Simulation summary

Formula	Functional	Stretched Ni-C bond length in the TS geometry (bond breaking) [Å]	TS C···H distance (bond formation) [Å]	Imaginary frequency of the transition state (magnitude, rigid slab) [cm-1]	Transition-state net Bader charge of the adsorbate [e]	Zero-point energy correction to the forward activation energy [eV]
reaction Ni(CH2CHCH2)* + H* → Ni* + CH3CHCH2* on Ni/Si-terminated NiSi(010) (axes b < a < c)	rev-vdW-DF2	2.08	1.45	824	-0.74	-0.04